Computed values

formula, space group, case, method, remark, result
tantalum nitride (Ta2N), "P-3m1, #164", -, r²SCAN, not checked against measurements, ballistic conductance per cross-sectional area of the bulk crystal for [0001] transport at room temperature 0.924 ×10¹⁵ S/m²
SiO2/Si(001), -, "Si dangling bond (backed by three Si, a model of the Pb1 centre) near the interface, 0.6 Å into the Si from interface 2, total charge 0, reaction: Si-H + H2S → Si-SH + H2", HISS + transition-state theory with a kT/h prefactor, one path at one site in one model; the reactants have a lower arrangement; not checked against measurements, log10 of the zero-point-energy-corrected forward reaction frequency in Hz (s⁻¹) at 125 °C -7.3; log10 of the zero-point-energy-corrected forward reaction frequency in Hz (s⁻¹) at 400 °C 1.2
indium gallium zinc oxide (InGaZnO4), "P2/m, #10", "In-site W next to a Zn-on-Ga antisite defect, Ga and Zn ordered in rows, charge +1, spin 1/2, on the In site with 6 O at a mean 2.19 Å, about C1 symmetry, nucleus: Ga with 5 O at 1.86 to 2.12 Å, 3.64 Å from the atom with the most spin", r2SCAN on HSE06 geometries, -, C_Q(⁶⁹Ga) 17.6 MHz; N↑ − N↓ in the atom's Voronoi cell 0.003 electrons
"In-Ga-Zn oxide (amorphous, 5:1:6 metal atomic ratio)", -, "O atom (neighbours Zn at 2.01 Å (which has 4 O), In at 2.09 Å (4 O), In at 2.24 Å (5 O), In at 2.28 Å (6 O); 2.61 Å from the defect) at an O vacancy (charge 0; the missing O was bonded to 3 In and 1 Zn; nearest metals Zn at 1.6 Å, In at 2.1 Å, In at 2.3 Å, In at 2.8 Å and In at 2.9 Å), 1 eV broadening applied, energy calibrant: measured ZnO peak", LAK with a full core hole on r2SCAN geometries, such values missed their lab check; a learned potential made the glass, rising-edge energy at 0.25 Mb in the O K-edge absorption spectrum 531.34 eV; centroid energy of the O K-edge absorption spectrum between 528 and 548 eV 538.24 eV; oxygen K-edge absorption peak energy (1st of 3 peaks) 533.5 eV; position of the 2nd of 3 oxygen K-edge absorption peaks 541.3 eV; oxygen K-edge NEXAFS peak position (3rd peak out of 3) 543.6 eV
Si-terminated C49-TiSi2(021) with subsurface interstitial N, -, "axes a < c < b, the most weakly bound atom of an adsorbed layer of 9.8 N atoms/nm² (8 per cell), with the others left on the surface, most stable site up to 2.37 Å deep", rev-vdW-DF2, "the real surface would probably be partly covered by its own adatoms; the layer reconstructs the surface, and other reconstructions may be lower; a whole plane shifted sideways, so it may depend on the slab's size", N height above the topmost atoms of the clean surface -0.55 angstrom; nearest-neighbor N–Si distance 1.83 angstrom; nearest-neighbor N–Ti distance 1.98 angstrom; d(N–N) to the nearest other atom of the adlayer 2.58 angstrom; QTAIM charge of N -1.92 e
"Cl-covered Si(111) at 7.8 Cl atoms/nm², starting from the clean (2×2) reconstruction with adatoms and rest atoms", -, simulation cell with a 1.53 nm² cross-section parallel to the surface, r2SCAN+rVV10, "a rebuilt layer, which a real surface needn't reach; from a provisional projection", average ICOHP of the Cl-Si bonds for added Cl coordinated to 1 Si -7.18 eV; mean Cl-Si bond order (ICOBI) for added Cl bonded to 1 Si 0.91
V2AlC, P63/mmc, Sn on V's site, PBEsol on r2SCAN geometries, not checked against measurements, dissolution energy of Sn with elemental bulk Sn and V as reference states 4.32 eV
"titanium-doped HfO2, antipolar orthorhombic phase (Pbca), dopant concentration 6.25% of cation sites", -, "on a (001) polar-phase template at 0% epitaxial strain, in its own energetically favored orientation, one Hf30Ti2O64 quasirandom configuration", LDA, not checked against measurements, shortest pseudocubic lattice parameter 4.936 angstrom; intermediate pseudo-cubic cell parameter 4.958 angstrom; longest edge of the pseudocubic cell 5.170 angstrom
aluminum nitride (AlN), -, "Al-site Li next to a vacancy on the N sublattice, charge 0, spin 1/2, about Cs symmetry, nucleus: Al with 3 N at 1.82 to 1.84 Å, 3.45 Å from the atom with the most spin", PBEsol on HSE06 geometries, the isotropic part lacks core polarization, isotropic component of the aluminum-27 hyperfine interaction 19.6 MHz; axial part b of the aluminum-27 hyperfine interaction (A∥ = A_iso + 2b) 7.98 MHz
rutile GeO2, "P42/mnm, #136", "Ge-site Al next to Ge-site Si, defect charge -1, point group C2v", HSE06 at r2SCAN's lattice, -, "interatomic distance d_Si–O from the defect Si, averaged over 4 adjacent O atoms 1.788 angstrom; interatomic distance d_Al–O from the defect Al, averaged over 6 adjacent O atoms 1.905 angstrom"
C, "Fd-3m, #227", "Si–vacancy pair, total magnetic moment 1 μB for q = +1 and 2 μB for q = 0", HISS, "such barriers missed their lab check, and real ones can be far lower", classical barrier for hole capture at charge state 0 (configuration-coordinate diagram) 0.01 eV; Marcus barrier height for hole trapping at the defect with charge 0 0.01 eV
short-circuited VN(110)/Hf0.5Zr0.5O2(001)/VN(110) capacitor with a ferroelectric Pca2_1 film, -, "8 cation planes thick, ordered alloy, rock-salt VN strained to fit the film, single domain, polarization counted from cubic fluorite", LDA on r2SCAN+rVV10 geometries, not checked against measurements; the electrode is strained by up to 6.4%; an electrode reconstructed; an interface reacted, out-of-plane E-field in the film (negative if depolarizing) -0.6 MV/cm